Calculations on Mg2HfZrN4 (space group P2/m) with DD-r2SCANH yield a calculated Eg of 2.3 eV.